{"formula": "Si₃₀B₈O₇₂ model of borosilicate glass with four B for every 15 Si", "case": "reaction B-O + HCl → B-Cl + H-O of one molecule with one B-O bond, at one 1.36 Å bond picked for a low transition state, with the attacked B bonded to 3 O, and the leaving O to 1 B and 1 Si at an angle of 138° to the bond, before the molecule comes", "xc": "r2SCAN+rVV10", "remark": "the glass is a bond-switching model", "partial charge of the attacked boron from Bader analysis [e]": 2.44, "Bader charge on the leaving O atom [e]": -1.62}